First-principles data

| Compound | System | Theory | Remark | Quadrupole coupling C_Q of ¹¹⁵In [MHz] |
|---|---|---|---|---|
| amorphous InGaZnO₄ generated with a cooling rate of 270 K/ps | In atom (bonded to 6 O; 2.88 Å from the defect) at interstitial H (charge -1; as a hydroxyl; nearest metals Zn at 2.6 Å, Zn at 2.7 Å, Zn at 2.8 Å, In at 2.9 Å and In at 3.3 Å) | HSE06 on r²SCAN geometries | such values missed their lab check, which had only other elements; a learned potential made the glass; metals trap two of the electrons, and in HSE06 such forms are almost never as stable as charge +1; includes a lasting rearrangement of the glass | 333 |